Simulation summary

Task: estimate the M06-HF result for triclinic AgHgNaSeSiTe₃ (P1).
Answer: theoretical energy gap 5.8 eV

Task: estimate the PBEsol result for Y2ScCuAg2O6 (C2).
Answer: theoretical energy gap 2.3 eV

Task: estimate the PBEsol+DMFT result for orthorhombic ordered Ti₀.₂₅Zr₀.₇₅N (Pmmm).
Answer: theoretical energy gap 0.0 eV

Task: estimate the GW (G0W0@r2SCAN) result for orthorhombic Pb₃SnTe₄ (Cmmm).
Answer: theoretical energy gap 0.6 eV